DFT results

We ran HSE06 on the (111) face of Y6Al2O (Fm-3m) (16.4 Å thick film) (remark: doubtful: it includes the strain energy of another functional's geometry) and found that its surface energy is 1.1 J/m².

We ran r2SCAN on Zr substituting for La in MgLaIr2Ge2 (P-3m1) (1 in 6) and found that its density of states within about 0.4 eV of the Fermi level is 0.586 states/eV per atom.